We ran r²SCAN+rVV10 on a loss peak (mostly the C-H stretch of CH3 bonded to N; the 2nd highest in wavenumber of 3 such) in the infrared difference spectrum (after less before, reacting groups only, field normal to the surface, 20 cm-1 line width) of the step NMe2* + H* → HNMe2 (earlier: HNMe2 dissociates at a bond to H) on bare Ru(0001) (1.0 nm² cell) (remark: such values missed their lab check in r2SCAN+rVV10; the product may have lower forms) and found that its harmonic normal-mode frequency is 2804 1/cm.